First-principles data

According to optB88-vdW, the (100) Hf3CoGe2 surface [Pnma, No. 62] (thickness t = 10.5 Å) (remark: doubtful: it includes the strain energy of another functional's geometry) has a γ_surf of 1.88 J m-2.

At the GGA-PBEsol level, a neutral native C interstitial (C_{i}) in Ta2W3C5 [P-6m2, No. 187] (40-site supercell, all Δμ = 0 relative to the elemental phases) shows a formation energy E_f of -0.09 eV.

According to BLYP, Ba2InGa7 [P-4m2, No. 115] has a DOS within ~0.4 eV of EF of 0.291 states/eV per atom.

At the TPSS level, SrIrRhO6 [P312, No. 149] shows a net magnetization of 0.22 Bohr magnetons per atom.

At the r2SCAN meta-GGA level, ZrTiPt10 [C2/m, No. 12] shows an average distance from Ti to its 12 nearest neighbors of 2.775 Å and an average distance from Zr to its 12 nearest neighbors of 2.801 Å.

At the HSE06 hybrid DFT level, RhCu8 [I4/mmm, No. 139] shows a calculated VBM–CBM gap of 0.00 eV.

At the GGA-PBEsol level, a neutral missing Zn atom (v_{Zn}) (site 1 of 2) in Zr5TiZn4 [P4/mmm, No. 123] (40-atom supercell) shows a DOS within ~0.4 eV of EF of 0.907 states/eV per atom.

According to HSE06 hybrid DFT, the (001) Li4SeO5 surface [C2/c, No. 15] (thickness t = 15.5 Å) has a calculated min. direct gap of 5.048 eV.